Compound	Space group	Case	Theory	Remark	Result
InGaZnO₄ in a low-density amorphous state at 5.53 g/cm³	-	Ga atom (bonded to 5 O at 1.89 to 1.95 Å), pristine, quenched model 7	LAK on r2SCAN geometries	such values missed their lab check; a learned potential made the glass	gallium-71 quadrupolar coupling C_Q 7.8 MHz
amorphous In-Ga-Zn oxide (In:Ga:Zn = 1:1:2)	-	O atom (bonded to 2 In, 1 Ga and 1 Zn; 2.97 Å from the defect) at an O vacancy (charge 0; the missing O was bonded to 1 In, 1 Ga and 2 Zn; nearest metals In at 1.5 Å, Zn at 2.2 Å, Zn at 2.3 Å, Ga at 2.7 Å and Zn at 3.5 Å)	LAK on r2SCAN geometries	such values missed their lab check; a learned potential made the glass	NQCC C_Q for ¹⁷O -3.84 MHz
bis(1-dimethylamino-2-methyl-2-propoxo)nickel adsorbed on bare Cu(111)	-	molecularly adsorbed at 0.67 per nm²	r2SCAN+rVV10	this method missed its lab check; partly dissociated, with a bond stretched by over 18%	ΔE_ads (negative means binding) -1.79 eV
hydroxylated rutile-SnO₂(110) carrying 4.7 terminal OH nm⁻² and 4.7 bridging OH nm⁻²	-	reaction O-Sn(NMe2)3* + H2O → O-Sn(NMe2)2(OH)* + HNMe2 (co-reactant's ligand exchange; following O-H* + Sn(NMe2)4 → O-Sn(NMe2)3* + HNMe2; the grafted Sn is bonded to one O and one OH of the surface), 1.29 nm² supercell	RPBE//r2SCAN+rVV10	not checked against measurements; includes a rearrangement after desorption; other bonds change too; sensitive to the slab's thickness	energy required to desorb the gaseous product -1.66 eV
gas-phase dissociation Ga(CH2SiMe3)Cl2 → GaCl2 + CH2SiMe3	-	-	PBE0-D3(BJ)//ωB97X-D3(BJ)	not checked against measurements	0 K bond dissociation energy 3.20 eV
ion-pair production in the gas phase (e + GaCl(AsH₃) → AsH₃⁺ + GaCl⁻ + e)	-	-	B2GP-PLYP-D3(BJ)//ωB97X-D3(BJ)	not checked against measurements	reaction threshold energy from thermochemistry at 0 K 9.64 eV
Ru (ruthenium)	P6₃/mmc, no. 194	free-standing [0001] NW (diameter 0.99 nm), temperature 300 K, axial current flow, 24 atoms in the 1D unit cell	PBEsol on rescaled r2SCAN geometries	not checked against measurements; functionals differ widely on its moments	ballistic conductance G with a rigid -0.2 eV shift of the Fermi level 11.7 G₀; ballistic conductance G with a rigid -0.1 eV shift of the Fermi level 9.49 G₀; ballistic conductance G with a rigid +0.1 eV shift of the Fermi level 12.6 G₀; ballistic conductance G with a rigid +0.2 eV shift of the Fermi level 13.5 G₀
corundum (alumina)	-	(Ge_Al + Hᵢ) complex, charge -1, spin 1/2, about C3 symmetry, nucleus: Ge with 1 H at 1.48 Å and 3 O at 1.95 Å, part of the defect and with the most spin	PBEsol on HSE06 geometries	the isotropic part lacks core polarization	isotropic ⁷³Ge hyperfine constant -1061 MHz; b(⁷³Ge) (hyperfine tensor with A∥ = a + 2b) -15.2 MHz